First-principles data

Calculations on Cr_ad on free-standing ML 2H-MoS2 with dielectric-dependent range-separated hybrid r2SCAN yield a stable defect charge q (EF = midgap) of 1 e, a most positive stable charge state of 1 e and a minimum stable charge state of 0.00 e. Calculations on Ge on Se's site in free-standing monolayer 2H-WSe2 with r2SCAN+rVV10 yield a stable defect charge q (EF = midgap) of -1 e. With r2SCAN+rVV10, we obtain for Mo-substitutional Ta in freestanding ML 2H-MoSe2 a stable defect charge q (EF = midgap) of -1 e.